Calculated properties

We ran rigid-ion Morse (force field) on Mg₄Zn₃O₇ in R3̄m, No. 166 (ordered R3̄m structure with 29% unlike-atom pairs) and found that its configurational energy relative to the ordered R3̄m structure containing 43% unlike pairs is 0.135 meV/atom.
We ran DFT (PBE) on Pb₄Sn₃Se₇ in R3m, No. 160 (remark: doubtful: it includes the strain energy of another functional's geometry) and found that its configurational energy relative to the ordered R3̄m structure containing 43% unlike pairs is -0.643 meV/atom.